{"formula": "Au3FrSeS", "sg": "No. 8", "xc": "rev-vdW-DF2", "remark": "doubtful: it includes the strain energy of another functional's geometry", "mixing enthalpy with respect to P-3m1 FrAu3Se2 and P-3m1 FrAu3S2 [meV atom⁻¹]": 2.644}